Calculated properties

r²SCAN + SOC predicts that Os3Sn7 (Im-3m, #229) (r2SCAN structure) has a ρ₀ × λ, isotropic constant electron mean free path of 36.8 ×10⁻¹⁶ Ω m². r²SCAN + SOC gives Li4Sr3Sb4 (Immm, #71) (r2SCAN structure, axes a < b < c) (remark: without dispersion, so weakly bound layers or chains may lie too far apart) a ρ₀λ product along a (constant mean free path approximation) of 155 ×10⁻¹⁶ Ω m², a (ρ₀λ)_b, constant mean free path of 73.3 ×10⁻¹⁶ Ω m², a resistivity–mean free path product for transport along c, constant-λ approximation of 556 ×10⁻¹⁶ Ω m² and a ρ×λ figure of merit (constant mean free path, from the isotropic average of the conductivity tensor) of 137 ×10⁻¹⁶ Ω m². LAK predicts that TaCoSi (Pnma, #62) (r2SCAN structure, axes b < a < c) has a ρ₀λ product along a (constant mean free path approximation) of 74.0 ×10⁻¹⁶ Ω m², a (ρ₀λ)_b, constant mean free path of 39.0 ×10⁻¹⁶ Ω m², a resistivity–mean free path product for transport along c, constant-λ approximation of 56.0 ×10⁻¹⁶ Ω m² and a ρ×λ figure of merit (constant mean free path, from the isotropic average of the conductivity tensor) of 52.6 ×10⁻¹⁶ Ω m². r²SCAN + SOC predicts that L21 Cu2ZrAl (remark: not checked against measurements) has a ρ₀ × λ, isotropic constant electron mean free path of 12.3 ×10⁻¹⁶ Ω m². r2SCAN predicts that AuIn2 (Fm-3m, #225) (remark: not checked against measurements) has a ρ₀ × λ, isotropic constant electron mean free path of 11.1 ×10⁻¹⁶ Ω m². TASK predicts that 9R lithium metal (remark: not checked against measurements) has a ρ₀λ product along a (constant mean free path approximation) of 9.89 ×10⁻¹⁶ Ω m², a resistivity–mean free path product for transport along c, constant-λ approximation of 9.67 ×10⁻¹⁶ Ω m² and a directionally averaged resistivity–mean free path product, constant-λ approximation of 9.81 ×10⁻¹⁶ Ω m². HSE06 predicts that silver (Fm-3m, #225) (r2SCAN structure) has a ρ₀ × λ, isotropic constant electron mean free path of 8.54 ×10⁻¹⁶ Ω m². LAK predicts that LiMo6S8 (R-3, #148) (r2SCAN structure) has a ρ₀λ product along a (constant mean free path approximation) of 37.1 ×10⁻¹⁶ Ω m², a resistivity–mean free path product for transport along c, constant-λ approximation of 27.3 ×10⁻¹⁶ Ω m² and a ρ×λ figure of merit (constant mean free path, from the isotropic average of the conductivity tensor) of 33.1 ×10⁻¹⁶ Ω m². r²SCAN + SOC gives δ-AuSn (P63/mmc, #194) (r2SCAN structure) a ρ₀λ product along a (constant mean free path approximation) of 10.8 ×10⁻¹⁶ Ω m², a resistivity–mean free path product for transport along c, constant-λ approximation of 13.2 ×10⁻¹⁶ Ω m² and a ρ×λ figure of merit (constant mean free path, from the isotropic average of the conductivity tensor) of 11.5 ×10⁻¹⁶ Ω m². r2SCAN predicts that LuCd2 (P6/mmm, #191) (remark: not checked against measurements; the phonons aren't converged; the lattice has imaginary phonons at 295 K in one or more functionals) has a ρ₀λ product along a (constant mean free path approximation) of 13.2 ×10⁻¹⁶ Ω m², a resistivity–mean free path product for transport along c, constant-λ approximation of 7.57 ×10⁻¹⁶ Ω m² and a directionally averaged resistivity–mean free path product, constant-λ approximation of 10.6 ×10⁻¹⁶ Ω m². r2SCAN gives YPdAl (Pnma) (r2SCAN structure, axes b < a < c) a ρ₀λ product along a (constant mean free path approximation) of 18.2 ×10⁻¹⁶ Ω m², a (ρ₀λ)_b, constant mean free path of 16.7 ×10⁻¹⁶ Ω m², a resistivity–mean free path product for transport along c, constant-λ approximation of 25.5 ×10⁻¹⁶ Ω m² and a ρ×λ figure of merit (constant mean free path, from the isotropic average of the conductivity tensor) of 19.5 ×10⁻¹⁶ Ω m². TASK gives CaAg2Ge2 (I4/mmm) (remark: not checked against measurements) a ρ₀λ product along a (constant mean free path approximation) of 18.8 ×10⁻¹⁶ Ω m², a resistivity–mean free path product for transport along c, constant-λ approximation of 12.1 ×10⁻¹⁶ Ω m² and a directionally averaged resistivity–mean free path product, constant-λ approximation of 15.9 ×10⁻¹⁶ Ω m². PBEsol predicts that polarite (Pd2PbBi) (r2SCAN structure, axes b < a < c) has a ρ₀λ product along a (constant mean free path approximation) of 18.8 ×10⁻¹⁶ Ω m², a (ρ₀λ)_b, constant mean free path of 17.9 ×10⁻¹⁶ Ω m², a resistivity–mean free path product for transport along c, constant-λ approximation of 23.6 ×10⁻¹⁶ Ω m² and a ρ×λ figure of merit (constant mean free path, from the isotropic average of the conductivity tensor) of 19.8 ×10⁻¹⁶ Ω m². r2SCAN predicts that ε-dititanium nitride (r2SCAN structure) has a ρ₀λ product along a (constant mean free path approximation) of 20.5 ×10⁻¹⁶ Ω m², a resistivity–mean free path product for transport along c, constant-λ approximation of 7.38 ×10⁻¹⁶ Ω m² and a ρ×λ figure of merit (constant mean free path, from the isotropic average of the conductivity tensor) of 12.9 ×10⁻¹⁶ Ω m². HSE06 gives HfIrSn (P-62m) (r2SCAN structure) a ρ₀λ product along a (constant mean free path approximation) of 354 ×10⁻¹⁶ Ω m², a resistivity–mean free path product for transport along c, constant-λ approximation of 13.3 ×10⁻¹⁶ Ω m² and a ρ×λ figure of merit (constant mean free path, from the isotropic average of the conductivity tensor) of 37.1 ×10⁻¹⁶ Ω m². LAK predicts that KSn2 (P63/mmc, #194) (r2SCAN structure) has a ρ₀λ product along a (constant mean free path approximation) of 16.3 ×10⁻¹⁶ Ω m², a resistivity–mean free path product for transport along c, constant-λ approximation of 18.2 ×10⁻¹⁶ Ω m² and a ρ×λ figure of merit (constant mean free path, from the isotropic average of the conductivity tensor) of 16.9 ×10⁻¹⁶ Ω m². LAK gives Ta (Im-3m) (remark: not checked against measurements) a ρ₀ × λ, isotropic constant electron mean free path of 4.54 ×10⁻¹⁶ Ω m². r²SCAN + SOC predicts that MgAl2 (I41/amd, #141) (remark: not checked against measurements) has a ρ₀λ product along a (constant mean free path approximation) of 7.31 ×10⁻¹⁶ Ω m², a resistivity–mean free path product for transport along c, constant-λ approximation of 8.31 ×10⁻¹⁶ Ω m² and a directionally averaged resistivity–mean free path product, constant-λ approximation of 7.61 ×10⁻¹⁶ Ω m². HSE06 predicts that half-Heusler MgNiBi (F-43m) (remark: not checked against measurements) has a ρ₀ × λ, isotropic constant electron mean free path of 11.2 ×10⁻¹⁶ Ω m². PBEsol predicts that Ca5Cu2Cd (I4/mcm) (r2SCAN structure) has a ρ₀λ product along a (constant mean free path approximation) of 19.8 ×10⁻¹⁶ Ω m², a resistivity–mean free path product for transport along c, constant-λ approximation of 28.2 ×10⁻¹⁶ Ω m² and a ρ×λ figure of merit (constant mean free path, from the isotropic average of the conductivity tensor) of 22.0 ×10⁻¹⁶ Ω m². r2SCAN gives Re3P4 (C2/m, #12) (r2SCAN structure, axes b < c < a) a ρ×λ figure of merit (constant mean free path, from the isotropic average of the conductivity tensor) of 19.0 ×10⁻¹⁶ Ω m². r²SCAN + SOC predicts that LiPdAl2 (Fm-3m, #225) (r2SCAN structure) has a ρ₀ × λ, isotropic constant electron mean free path of 10.9 ×10⁻¹⁶ Ω m². r2SCAN predicts that SrCd2Ge2 (I4/mmm, #139) (r2SCAN structure) has a ρ₀λ product along a (constant mean free path approximation) of 26.1 ×10⁻¹⁶ Ω m², a resistivity–mean free path product for transport along c, constant-λ approximation of 15.0 ×10⁻¹⁶ Ω m² and a ρ×λ figure of merit (constant mean free path, from the isotropic average of the conductivity tensor) of 20.9 ×10⁻¹⁶ Ω m². r2SCAN gives Al8Mo3 (C2/m) (remark: not checked against measurements; it has a gap in HSE06, so may be no metal) a product of resistivity and mean free path along the a axis, (ρλ)_xx, constant-λ model of 376 ×10⁻¹⁶ Ω m², a product of resistivity and mean free path along the b axis, (ρλ)_yy, constant-λ model of 655 ×10⁻¹⁶ Ω m², a zz component of the ρλ product, constant mean free path approximation of 418 ×10⁻¹⁶ Ω m², a ρ·λ figure of merit, xz component (constant mean free path) of -34.1 ×10⁻¹⁶ Ω m² and a directionally averaged resistivity–mean free path product, constant-λ approximation of 453 ×10⁻¹⁶ Ω m². RPBE gives NiAs-type CuSn (P63/mmc) (remark: not checked against measurements) a ρ₀λ product along a (constant mean free path approximation) of 8.79 ×10⁻¹⁶ Ω m², a resistivity–mean free path product for transport along c, constant-λ approximation of 10.5 ×10⁻¹⁶ Ω m² and a directionally averaged resistivity–mean free path product, constant-λ approximation of 9.28 ×10⁻¹⁶ Ω m². PBEsol predicts that MgCu4In (F-43m, #216) (remark: not checked against measurements) has a ρ₀ × λ, isotropic constant electron mean free path of 8.61 ×10⁻¹⁶ Ω m². LAK gives Heusler ScAu2In (r2SCAN structure) a ρ₀ × λ, isotropic constant electron mean free path of 11.3 ×10⁻¹⁶ Ω m². PBEsol predicts that AuCd3 (P63cm, #185) (r2SCAN structure) has a ρ₀λ product along a (constant mean free path approximation) of 14.5 ×10⁻¹⁶ Ω m², a resistivity–mean free path product for transport along c, constant-λ approximation of 18.7 ×10⁻¹⁶ Ω m² and a ρ×λ figure of merit (constant mean free path, from the isotropic average of the conductivity tensor) of 15.7 ×10⁻¹⁶ Ω m². LAK predicts that CrB-type ZrAl (Cmcm, #63) (r2SCAN structure, axes a < c < b) has a ρ₀λ product along a (constant mean free path approximation) of 7.29 ×10⁻¹⁶ Ω m², a (ρ₀λ)_b, constant mean free path of 22.2 ×10⁻¹⁶ Ω m², a resistivity–mean free path product for transport along c, constant-λ approximation of 21.1 ×10⁻¹⁶ Ω m² and a ρ×λ figure of merit (constant mean free path, from the isotropic average of the conductivity tensor) of 13.1 ×10⁻¹⁶ Ω m². r²SCAN + SOC predicts that D022-TiGa3 (I4/mmm, #139) (r2SCAN structure) has a ρ₀λ product along a (constant mean free path approximation) of 14.0 ×10⁻¹⁶ Ω m², a resistivity–mean free path product for transport along c, constant-λ approximation of 15.1 ×10⁻¹⁶ Ω m² and a ρ×λ figure of merit (constant mean free path, from the isotropic average of the conductivity tensor) of 14.3 ×10⁻¹⁶ Ω m². r2SCAN gives Zr3In (Pm-3m, #221) (r2SCAN structure) a ρ₀ × λ, isotropic constant electron mean free path of 14.9 ×10⁻¹⁶ Ω m². LAK gives Heusler Pd2ScAl (Fm-3m) (r2SCAN structure) (remark: the lattice has imaginary phonons at 295 K in one or more functionals) a ρ₀ × λ, isotropic constant electron mean free path of 9.58 ×10⁻¹⁶ Ω m².